Calculated properties

| formula | symmetry | case | functional | remark | result |
|---|---|---|---|---|---|
| YHBrI | P63mc, #186 | +2% strain along [0001], no Poisson relaxation | RS-DDH | - | calculated electronic band gap 4.63 eV |
| Nb2S | P4/nmm, #129 | - | r2SCAN+rVV10 | - | cell volume per atom 17.1 Å³/atom |
| VNbCSn | P-6m2, #187 | - | DFT-r2SCAN | - | phonon-induced electrical resistivity parallel to the basal plane at 300 K 18.86 μΩ-cm; c-axis electron-phonon resistivity at 300 K 50.23 μΩ-cm; λep 0.479; conduction-electron mean free path at 300 K 4.941 nm |
| SrZn2AlGe | I4mm, #107 | - | DFT-r2SCAN | - | cell volume per atom 20.4 Å³/atom |
| Co4NiPtGa6 | I4/mmm, #139 | pressure: 15 GPa | DFT-HSE06 | - | calculated electronic band gap 0.00 eV |
| Mg4NbS5 | I4/m, #87 | - | DFT-PBEsol | - | calculated electronic band gap 0.00 eV |
| AgCuO2 | Pmna, #53 | - | DFT-PBEsol | doubtful | length of lattice vector b 4.713 Å; cell length c 4.032 Å |
| As2S2Te | R3m, #160 | - | MGGAC | - | electron effective mass m* 0.21 m₀ |